Simulation summary

Task: estimate the HSE result for YAuC2 in Amm2.
Answer: density of states within about 0.2 eV of the Fermi energy 0.168 states/eV per atom and average electron speed at the Fermi level 6.450 10⁵ m/s

Task: estimate the HSE result for ordered Cd0.875Hg0.125Te in P3m1.
Answer: calculated band gap 1.14 eV

Q: What does DFT-LDA give for Rb2PbSb2 in Ibam (remark: doubtful: the gap is so narrow that the bands may be inverted)?
A: The average electron effective mass is 1.31 m_0.

Q: What does HSE give for ScRu2GeP in I4mm?
A: The density of states within about 0.2 eV of the Fermi energy is 0.269 states/eV per atom, the isotropic shear modulus μ (Hill approximation) is 87.03 GPa, the Young's modulus E in the Hill approximation is 225.9 GPa, the stiffness matrix element C11 is 314.4 GPa, the stiffness matrix element C12 is 141.5 GPa and the stiffness matrix element C13 is 116.5 GPa.

Task: estimate the GGA-PBEsol result for Sb2ZrO5 in Cmc2_1.
Answer: atomic volume 14.4 Å^3/atom

Task: estimate the GGA-PBEsol result for tetragonal strontium disilicide.
Answer: room-temperature resistivity 29.1 μΩ cm

Task: estimate the vdW-DF3-opt1 result for HgBeC4N4S4 in I-4.
Answer: atomic volume 17.7 Å^3/atom

Q: What does GGA-PBEsol give for SrCa5Sb3At3 in Cm (pressure: 6 GPa)?
A: The atomic volume is 30.2 Å^3/atom.